Simulation summary

| Crystal | Symmetry | System | Functional | Remark | Result |
|---|---|---|---|---|---|
| bare θ-TaN(0001), Ta termination | - | ordered monolayer of the amine C10H6F17N (R-NH2 → RNH2*, R = 1H,1H,2H,2H-perfluorodecyl), 3.36 molecules per nm², 1 per cell | optB88-vdW on rev-vdW-DF2 geometries | this kind of calculation missed its lab check; such changes were mostly too negative; noisy by about 0.05 eV | work function shift relative to the uncoated surface -1.41 eV |
| O at an interstitial site in amorphous In-Zn oxide (In:Zn = 5:1 at. ratio) | - | at a site where it rests at charge 0 as a peroxide ion, with O bonded to In at 2.26 Å, In at 2.33 Å, and O bonded to Zn at 2.06 Å, In at 2.29 Å, In at 2.36 Å | HISS | a learned potential made the glass; not checked against measurements, and a related check on crystals missed; one site in one model; includes a lasting rearrangement of the glass | (0/-2) transition level below the conduction band 0.96 eV |
| amorphous In-Zn oxide (In:Zn = 1:5) | - | In atom (bonded to 5 O and 1 H; to 5 O without the defect; 1.88 Å from the defect) at interstitial H (charge -1; as H on metal; nearest metals Zn at 1.6 Å, In at 1.9 Å, Zn at 2.2 Å, Zn at 3.1 Å and In at 3.2 Å) | r²SCAN | not checked against measurements; a learned potential made the glass; usually not the lowest form at this charge; includes a lasting rearrangement of the glass; without the cell's charged background, about 0.2 eV higher per unit of positive charge; with the core hole its sign may differ | In 1s binding energy shift in the initial-state approximation, relative to the In mean in the pristine film -0.03 eV; In 1s binding energy shift in the initial-state approximation, relative to the same atom without the defect -0.10 eV |
| fluorinated wurtzite ZnO(10-10), with 11.9 F per nm² | - | intact adsorbed SiMe3Cl, coverage 0.75 per nm² | r2SCAN on r2SCAN+rVV10 geometries | the surface is metastable, as it has a lower form; at best metastable, as a reacted form is lower; a bond of the surface opens | ΔVL on adsorption with respect to the adsorbate-free substrate -1.30 eV |
| pristine Si0.5Ge0.5(100) with buckled dimers in a p(2×2) arrangement | - | Si atom (bonded to 3 Cl and Si) of intact adsorbed Si2Cl6, coverage 0.82 per nm² | HSE06 ΔSCF on r2SCAN+rVV10 geometries | not checked against measurements; one random arrangement of the alloy; at best metastable, as a reacted form is lower | Si 2p3/2 core-level shift (CLS) from the line of Si with bonds to 3 Cl and to Si in gas-phase Si2Cl6 -2.33 eV |
| Mo | Im-3m, cubic | ordered alloy with Cd on 1 of 16 Mo sites, neutral Mo15Cd cell of symmetry Pm-3m | r²SCAN | - | mean a-axis lattice parameter in terms of the host cell 3.166 angstrom |
| outward migration of silicon at Ta(110) | - | 1.6 Si atoms/nm², from its most stable site 2.15 to 4.3 Å deep to that on the surface | rev-vdW-DF2 | not checked against measurements; metastable, as a structure with a displaced host atom lies over 1 eV lower; the saddle leads to a state with a displaced host atom; not the effective barrier, as the route passes a lower minimum that would trap the atom | energy of the saddle point relative to the starting site, without zero-point energy 1.19 eV |
| reaction HCOOH* → HCOO* + H* on Ru(10-15) precovered with 1.2 DMBD per nm² | - | 1.69 nm² cell, dmbd: 2,3-dimethylbutadiene | rev-vdW-DF2 | this method missed its lab check on clean surfaces' barriers; the clean surface's cell may differ in width | transition-state energy relative to that on the clean surface, both referenced to the gas phase -0.04 eV |
| NiAl | Pm-3m, cubic | under a constant hydrostatic tension of 2 GPa, in tension along [100], other stresses relaxed, stress and strain counted from the hydrostatic state | r²SCAN | - | interatomic distance for the most elongated Ni–Ni neighbor pair under 0% tensile strain 2.871 angstrom; interatomic distance for the most elongated Ni–Ni neighbor pair under 1% tensile strain 2.900 angstrom; interatomic distance for the most elongated Ni–Ni neighbor pair under 2.5% tensile strain 2.943 angstrom; interatomic distance for the most elongated Ni–Ni neighbor pair under 5% tensile strain 3.015 angstrom; interatomic distance for the most elongated Ni–Ni neighbor pair under 7.5% tensile strain 3.087 angstrom; interatomic distance for the most elongated Ni–Ni neighbor pair under 10% tensile strain 3.158 angstrom |
| gas-phase dissociation MgCl(OtBu) → MgCl + OtBu | - | - | CCSD(T)//ωB97X-D3(BJ) | not checked against measurements | energy required to break the bond at T = 0 K 4.29 eV |
| perovskite-type SrZrO3 incorporating 2 H in the interstices and 1 vacancy on the Sr sublattice per 8 formula units | - | lowest arrangement found, stress-free, space group Pm | r2SCAN+rVV10 | not checked against measurements | effective coordination number (ECN) of zirconium 5.9; largest zirconium shift from the ideal position 0.12 angstrom; largest oxygen shift from the ideal position 0.60 angstrom; mean hydrogen–ligand distance 0.968 angstrom; shortest nearest-neighbour bond length at H sites 0.968 angstrom; effective coordination number (ECN) of hydrogen 1 |
| Si2H6 on the clean bixbyite Y2O3(111) surface | - | coverage 0.52 per nm², reacted: split into SiH3 (on Y) and SiH3 (on O), 1 Si-Si bond opened | HSE06-D3//r2SCAN+rVV10 | not checked against measurements; other products may be lower | reactive adsorption energy relative to the gas-phase molecule (negative = exothermic) -2.49 eV |
| amorphous Ga-Zn mixed oxide with a molar Ga-to-Zn ratio of 2:1 | - | O atom (bonded to 3 Ga and 1 Zn; to 2 Ga and 1 Zn without the defect; 3.12 Å from the defect) at an O vacancy (charge +2; the missing O was bonded to 2 Ga and 1 Zn; nearest metals Ga at 1.9 Å, Ga at 2.0 Å, Zn at 2.0 Å, Zn at 3.2 Å and Ga at 3.3 Å) | HSE06 on r2SCAN geometries | such values missed their lab check; a learned potential made the glass; includes a lasting rearrangement of the glass | ¹⁷O NMR quadrupolar coupling parameter C_Q -2.45 MHz |
| Q³ α-cristobalite SiO2(101) surface (4.9 SiOH nm⁻²) | - | band of the scissor of OH2 bonded to Y (one mode per cell) at the reacting site after the step Y-O-H* + HfCl4 → Y-O-HfCl3* + HCl (earlier: YCp3 binds at O-H and loses Cp as CpH, then H2O replaces the grafted group's Cp with OH, releasing CpH (twice)), 1.6 nm² cell | PBEsol | such values missed their lab check in r2SCAN+rVV10; another conformer than in r2SCAN+rVV10; one OH had gained or lost an atom beforehand, which the equation doesn't show; the product may have lower forms | ω_harm 1572 1/cm |
| 4H-SiC | - | Cl on the C site neighboring vanadium on the Si site, 4H polytype, charge -1, spin 3/2, on the hexagonal site of C and the hexagonal site of Si, about Cs symmetry, nucleus: C with 4 Si at 1.87 to 1.90 Å, 3.3 Å from the atom with the most spin, mean of 2 alike | PBEsol on HSE06 geometries | - | carbon-13 contact hyperfine coupling 5.16 MHz; dipolar ¹³C hyperfine coupling constant T (A∥ = a_iso + 2T) 1.05 MHz; atomic spin population (Voronoi partitioning) 0.029 electrons |
| rutile TiO2 supercell (16 formula units) with 1 Dy substituting for Ti and 1 F for O | - | lowest arrangement found, stress-free, space group Cm, the ideal rutile cell's axes a ≤ b | PBEsol on r2SCAN+rVV10 geometries | not checked against measurements; the rutile cell can't hold a distortion that may lower it | mean Born dynamical charge of titanium in the a direction 5.91 e; bb component of the Born effective charge tensor averaged over Ti sites 5.88 e; mean titanium Born dynamical charge along c 7.23 e; mean Born dynamical charge of dysprosium in the a direction 4.27 e; bb component of the Born effective charge tensor averaged over Dy sites 4.18 e; mean dysprosium Born dynamical charge along c 5.06 e |
| monoclinic HfO2 | - | Ti–O defect pair (Ti_Hf–O_i), charge +1, spin 1/2, about C1 symmetry, nucleus: Ti with 7 O at 1.88 to 2.28 Å, part of the defect, 2.96 Å from the atom with the most spin | HSE06 | not checked against measurements | quadrupole coupling constant eQV_zz/h for titanium-47 10.6 MHz; EFG asymmetry parameter η 0.69 |
| NbAl3 | I4/mmm | D022 structure, under a constant hydrostatic pressure of 4 GPa, in tension along [001], other stresses relaxed, stress and strain counted from the hydrostatic state | r²SCAN | not checked against measurements; approximate; only a few wavevectors were tested | soft-phonon-limited theoretical strength (true stress) 33.5 GPa; critical engineering tensile strain εc for the first lattice instability 17.1 % |
| amorphous In-Ga-Zn oxide (In:Ga:Zn = 3:2:1) | - | Ga atom (bonded to 4 O; to 5 O without the defect; 2.38 Å from the defect) at an O vacancy with two H 2.1 and 4.1 Å away (charge +2; as one H on metal and a hydroxyl; the missing O was bonded to 1 In and 2 Ga; the metals nearest to the vacant site are Ga at 2.4 Å, In at 2.5 Å, Ga at 2.6 Å, In at 3.2 Å and In at 3.3 Å) | r²SCAN | such values missed their lab check; a learned potential made the glass | ⁷¹Ga QCC (C_Q) 20.9 MHz; EFG asymmetry parameter η 0.73 |
| bulk GaN (P63mc) in which lead occupies 2.78% of the gallium positions (impurity density 1.2×10²¹ cm⁻³) | - | periodic array of neutral dopants, at the undoped r2SCAN lattice | r²SCAN | not checked against measurements | mean Δa/a0 (free cell) 0.537 %; relative c-axis expansion expected on cell optimization 0.619 %; stress-free strain perpendicular to c 0.496 %; doping-induced linear strain coefficient β (ε = βN) 4.40 Å^3; theoretical ΔEg from dopant-induced strain only -0.112 eV |
| gaseous Si(OMe)3 | - | name: trimethoxosilicon | binary-encounter-Bethe (BEB) theory on G0W0 levels//ωB97X-D3(BJ) | this method missed its lab check | peak total electron-impact ionisation cross-section 17.3 Å² |
| amorphous Ga-Zn mixed oxide with a molar Ga-to-Zn ratio of 1:2 | - | O atom (bonded to 1 Ga and 2 Zn; 3.13 Å from the defect) at an O vacancy holding two H (charge 0; as two H on metals; the missing O was bonded to 1 Ga and 3 Zn; nearest metals Ga at 1.7 Å, Zn at 2.2 Å, Zn at 2.4 Å, Zn at 2.5 Å and Zn at 3.3 Å) | LAK on r2SCAN geometries | such values missed their lab check; a learned potential made the glass; includes a lasting rearrangement of the glass | ¹⁷O NMR quadrupolar coupling parameter C_Q 4.36 MHz |
| beta-Si3N4 | P63/m | C on Si's site next to Ti on Si's site, charge -3, spin 1/2, about C1 symmetry, nucleus: N with 2 Si at 1.67 Å and 1 Ti at 2.04 Å, 2.04 Å from the atom with the most spin | r2SCAN on HSE06 geometries | - | quadrupolar coupling constant CQ for nitrogen-14 1.16 MHz; atomic spin population (Voronoi partitioning) 0.015 electrons |
| reaction of surface-bound Mo(NH)F4 with one hydrogen adatom that leaves Mo(NH)F3 and HF adsorbed on the Mo/N-terminated (001) face of beta-phase Mo2N | - | - | RPBE//rev-vdW-DF2 | only an estimate, as no saddle converged | reaction barrier referenced to the separately adsorbed reactants 1.98 eV |
| V on W's site in amorphous Ru46W28N26 | - | mean over sites | r²SCAN | not checked against measurements; a learned potential made the glass; only 2 sites gave a value | E_sub with μ_V and μ_W set to the bulk elements -1.06 eV |
| atomic F adsorbed on Ir(111) precovered with 23.3 B per nm² | - | 1.03 nm² cell | rev-vdW-DF2 | the search may have missed a lower arrangement of the layer | Bader charge on the adsorbate (net) -0.84 e; ΔWF on adsorption 0.23 eV; highest adsorbate normal-mode frequency (harmonic approximation) 719 1/cm |
| hydroxylated rutile SnO2(110), with 4.7 terminal OH and 4.7 bridging OH per nm² | - | surface O atom (bonded to 2 Sn, and to Al of the adsorbate; 0.7 Å below the adsorbate-free surface's top heavy atom) beside the adsorbed product of the step O-H* + AlMe3 → O-AlMe2* + CH4, coverage 0.78 per nm² | HSE06 ΔSCF on r2SCAN+rVV10 geometries | its lab check passed, but had no case like this; the product may have lower forms | O 1s core ionization energy (relative to the vacuum level of the surface with no adsorbate, calibrated using one experimental peak) 536.21 eV; O 1s binding energy shift relative to the substrate peak 0.18 eV |
| an O vacancy with added 2 H near the interface of Al2O3 on GaN(0001) | - | 1.1 Å into the amorphous Al2O3 from interface 1, the Ga face, (0001), of GaN against Al2O3 | HISS | one site in one model; a metastable level in HSE06; the passivant doesn't stay bonded at the defect; the same calculation in HSE06 missed its lab check | E(+3/+2) − EV, with EV of GaN 0.18 eV |
| Ni monomer at an A step (square microfacet) on Rh(111) | - | - | transition-state theory on PBEsol | the same calculation in r2SCAN+rVV10 missed its lab check on barriers | single-path rate of terrace migration by hopping at 25 °C 7.6e+09 s⁻¹; single-path rate of terrace migration by hopping at 100 °C 2.4e+10 s⁻¹; single-path rate of terrace migration by hopping at 250 °C 9.2e+10 s⁻¹ |
| a-In–Ga–Zn–O with cation ratio In:Ga:Zn = 1:1:4 | - | O atom (of a hydroxyl; neighbours Zn at 2.03 Å (which has 5 O), Zn at 2.06 Å (4 O), In at 2.33 Å (6 O); H at 0.997 Å; 1.0 Å from the defect) at interstitial H (charge +1; as a hydroxyl; nearest metals Zn at 2.4 Å, In at 2.5 Å, Zn at 2.5 Å, In at 2.6 Å and Zn at 2.7 Å) | HSE06 ΔSCF on r2SCAN geometries | a learned potential made the glass; includes a lasting rearrangement of the glass; without the cell's charged background, about 0.2 eV higher per unit of positive charge | O 1s core-level binding energy shift relative to the O average in the defect-free film 0.61 eV |
| one adsorbed Sb atom on an Zr(0001) substrate | - | - | transition-state theory on RPBE with PBEsol's prefactor | the same calculation in r2SCAN+rVV10 missed its lab check on barriers; the program warned about an electronic state; the slab's magnetism may be an artefact; only a scale, as the barrier is under 3 kT | hopping rate per path in the easiest direction at 25 °C 1.4e+11 s⁻¹; hopping rate per path in the easiest direction at 100 °C 2.6e+11 s⁻¹; hopping rate per path in the easiest direction at 250 °C 5e+11 s⁻¹; hopping rate per path in the easiest direction at 400 °C 7.1e+11 s⁻¹ |
| amorphous In-Zn mixed oxide with a molar In-to-Zn ratio of 1:1 | - | O atom (neighbours Zn at 1.94 Å (which has 4 O), Zn at 2.02 Å (4 O), In at 2.17 Å (6 O), In at 2.47 Å (4 O); 3.9 Å from the defect) at an O vacancy holding one H (charge -1; as H on metal; the missing O was bonded to 1 In and 2 Zn; nearest metals Zn at 1.7 Å, In at 1.9 Å, Zn at 2.0 Å, Zn at 3.1 Å and Zn at 3.4 Å) | r²SCAN | such values missed their lab check; a learned potential made the glass; it may ionize in a larger cell; metals trap two of the electrons, and in HSE06 such forms are almost never as stable as charge +1 | ¹⁷O NMR quadrupolar coupling parameter C_Q -2.50 MHz; EFG asymmetry parameter η 0.59 |